First-principles data

[r2SCAN+D3(BJ)-ATM] La2Pt2IBr [C2/m, monoclinic]: alloy formation enthalpy from the P-3m1 parent compounds LaPtI and LaPtBr = 0.744 meV per atom